- clean Cu(100), surface Cu atom (bonded to 8 Cu, and to O of the adsorbate; 0.1 Å above the adsorbate-free surface's top heavy atom) beside intact adsorbed acetic acid, coverage 0.99 × 10¹⁴ cm⁻²: r2SCAN ΔSCF on r2SCAN+rVV10 geometries core-level Cu 2p3/2 binding energy (from the Fermi level, calibrated to one measured line) 932.38 eV, core-level Cu 2p3/2 binding-energy shift (relative to the substrate's own line) -0.42 eV, initial-state part of the Cu 2p3/2 shift (relative to the substrate's own line) -0.54 eV, final-state (screening) part of the Cu 2p3/2 shift (relative to the substrate's own line) 0.12 eV
- clean Cu2O(111), surface Cu atom (bonded to H and O; 0.9 Å below the adsorbate-free surface's top heavy atom) beside reacted SiH2(NEt2)2 (split into C8H21N2Si (on Cu and O) and H (on Cu)), coverage 0.81 × 10¹⁴ cm⁻²: r2SCAN ΔSCF on r2SCAN+rVV10 geometries (remark: its lab check passed, but had no case like this; another termination may be more stable; the surface is metastable, as it has a lower form; includes a rearrangement of the slab; its calibration, in a metal, may not carry over; other products may be lower; less sure for a transition metal in a compound) core-level Cu 2p3/2 binding energy (from the vacuum level of the adsorbate-free surface, calibrated to one measured line) 937.87 eV